Calculated properties

Calculations on wurtzite lithium chloride with WC yield an energy relative to the rock-salt phase of 25.82 meV/atom.
Calculations on gamma-germanium(II) telluride in Pnma, #62 with rev-vdW-DF2 yield an energy relative to the rock-salt phase of 42.72 meV/atom.